Computed values

| crystal | symmetry | method | DOS near E_F (about ±0.2 eV) [states/eV per atom] | spin polarization near E_F [%] | highest spin magnetic moment among all atomic sites [Bohr magnetons] |
|---|---|---|---|---|---|
| Fe2Si | P-3m1 | OFR2 | 0.473 | 76.00 | 2.576 |